## Mn₂FePt₂Ni₇ (Cmmm, orthorhombic), neutral Ni vacancy defect (Vac(Ni)) (next to 2 Fe, 2 Mn and 8 Ni), 24-site supercell, all Δμ = 0 relative to the elemental phases
r²SCAN results
formation energy E_f: 2.11 eV

## Co6Pd (I4/mmm), (100) surface, 6.3 Å film
vdW-DF results
workfunction: 4.22 eV

## chalcopyrite-type CuPN₂, Ga-on-P substitution (Ga(P)), site fraction 1/8
r²SCAN results
calculated largest Eg near the Fermi energy: 2.237 eV
calculated E_gap (HOMO-LUMO): 0.000 eV

## NaGdSe₂ (R-3m, rhombohedral), (11-20) face, 6.2-Å-thick slab
r²SCAN results
maximum atom-resolved spin moment: 7.020 μ_B

## Mg2Y2Cu (C2/c), neutral Mg vacancy, 30-atom cell
HISS results
density of states N(E) averaged over approximately EF ± 0.4 eV: 0.630 states/eV per atom

## Pt₇PdGe₂Si₆ (Pm, monoclinic)
r²SCAN results
density of states N(E) averaged over approximately EF ± 0.4 eV: 0.248 states/eV per atom

## ordered CdSe₀.₇₅Te₀.₂₅ (Cm, monoclinic)
PBEsol results
heat of formation: -0.50 eV/atom

## ordered Hf₁.₅Zr₀.₅Co (Pmc2₁, orthorhombic), (110) face, 3.8-Å-thick slab
PBEsol results
workfunction: 3.32 eV

## MnFe₅Ge₃ (P-31m, trigonal), Mo-on-Mn substitution (Mo(Mn)) (8-fold site), site fraction 1/4
GAM results
remark: doubtful: it includes the strain energy of another functional's geometry
substitution energy: -0.24 eV

## layered LiRhO₂, Cd-on-Li substitution (Cd(Li)), site fraction 1/13
WC results
remark: doubtful: the moment doesn't fit the electron count, so bands are partly filled on this k-mesh
calculated largest Eg near the Fermi energy: 0.950 eV
calculated E_gap (HOMO-LUMO): 0.000 eV

## RbCuO (I4/mmm), K substituting for Rb, 1 in 12
r²SCAN+rVV10 results
calculated largest Eg near the Fermi energy: 1.493 eV
calculated E_gap (HOMO-LUMO): 1.493 eV

## Rb₂PdP₂ (Cmcm, orthorhombic), (100) face, 6.5-Å-thick slab
vdW-DF-C09 results
remark: doubtful: it includes the strain energy of another functional's geometry
surface energy σ: 0.37 J/m²

## MgY₂Sc (P4mm, tetragonal), neutral Mg on the Sc site (Mg(Sc)), 32-atom supercell
OFR2 results
density of states N(E) averaged over approximately EF ± 0.4 eV: 1.393 states/eV per atom

## Ba₂Ir₂AlIn₇ (P2/m, monoclinic)
PBEsol results
heat of formation: -0.44 eV/atom

## Ni₃PdCu (Cmcm, orthorhombic)
r²SCAN results
V/N: 11.7 A^3/atom

## ordered WSe₀.₅Te₁.₅ (Cm, monoclinic), two-dimensional structure, 1 monolayer
HSEsol results
remark: doubtful
ionization potential: 5.01 eV

## BaV2O6 (P21/c), (010) surface, 7.9 Å film
r²SCAN results
CBM depth below vacuum: 3.91 eV

## Co₂Ni (I4/mmm, tetragonal), (100) face, 4.9-Å-thick slab
MEAM (force field) results
surface energy σ: 2.05 J/m²

## Au₄Hf₂ZrSn₄ (Fmm2, orthorhombic), Zn-on-Sn substitution (Zn(Sn)) (site 1 of 2), site fraction 1/12
r²SCAN results
calculated largest Eg near the Fermi energy: 0.237 eV
calculated E_gap (HOMO-LUMO): 0.000 eV

## Ac₄CoCl₅ (C2/m, monoclinic)
r²SCAN+rVV10 results
density of states N(E) averaged over approximately EF ± 0.4 eV: 0.379 states/eV per atom

## zirconium tetrafluoride (ZrF₄) (I4₁/amd, tetragonal)
HSE06 results
a-axis length: 6.523 Å
c-axis length: 5.782 Å

## SrZn₂F₆ (C2/m, monoclinic)
PET-MAD-S 1.6 (machine-learned potential) results
heat of formation: -3.14 eV/atom

## W2RuPt (I4/mmm), (100) surface, 7.8 Å film
BEEF-vdW results
remark: doubtful: it includes the strain energy of another functional's geometry
surface energy σ: 3.24 J/m²

## Sc₃AsTe₂ (C2/c, monoclinic)
PBEsol results
density of states N(E) averaged over approximately EF ± 0.4 eV: 0.537 states/eV per atom
isotropic shear modulus μ (Hill approximation): 42.07 GPa
Hill-averaged Young's modulus: 106.3 GPa
νH: 0.263
aggregate compressional wave velocity VP: 4.824 km/s
S-wave velocity of the polycrystalline material: 2.734 km/s